First-principles data

DFT (r2SCAN) gives Pd4Nd8CaBa3O20 (Aea2) (spin-paired calculation) an enthalpy of formation of -2.85 eV/atom.
r2SCAN+rVV10 gives Sc4O4SeS (P63/mmc) an enthalpy of formation of -3.33 eV/atom.